| Crystal | Space group | Case | Theory | Remark | Result |
|---|---|---|---|---|---|
| α-Al₂O₃ | R-3c, #167 | substitutional N on the O site next to substitutional Zr on the Al site (N_O–Zr_Al), charge +1, spin 1/2, about C1 symmetry, nucleus: O with 4 Al at 1.87 to 2.00 Å, 2.73 Å from the atom with the most spin | r2SCAN on HSE06 geometries | in a test radical the isotropic part was over 25% off the all-electron value | isotropic hyperfine parameter a for ¹⁷O -5.22 MHz; anisotropic ¹⁷O hyperfine coupling constant b (A∥ = a + 2b) -3.97 MHz |
| monoclinic HfO₂ | P2₁/c, #14 | substitutional La on the Hf site next to the Li interstitial (La_Hf–Liᵢ), charge +2, spin 1, about C1 symmetry, nucleus: O with 3 Hf at 2.11 to 2.26 Å, 1 O at 2.22 Å and 1 Li at 2.26 Å, 2.22 Å from the atom with the most spin | PBEsol on HSE06 geometries | - | isotropic hyperfine parameter a for ¹⁷O -19.6 MHz; anisotropic ¹⁷O hyperfine coupling constant b (A∥ = a + 2b) -28.6 MHz; quadrupolar coupling constant χ of oxygen-17 -5.76 MHz; Voronoi atomic spin population ρ 0.368 electrons |
| monoclinic ZrO₂ | P2₁/c, #14 | substitutional Pt on the Zr site (Pt_Zr), charge +2, spin 1, about C1 symmetry, nucleus: O with 1 Pt at 1.93 Å and 2 Zr at 2.12 to 2.20 Å, 2.66 Å from the atom with the most spin | PBEsol on HSE06 geometries | a lower, rearranged state exists | isotropic hyperfine parameter a for ¹⁷O -2.93 MHz; anisotropic ¹⁷O hyperfine coupling constant b (A∥ = a + 2b) -7.05 MHz; quadrupolar coupling constant χ of oxygen-17 -6.67 MHz; Voronoi atomic spin population ρ 0.142 electrons |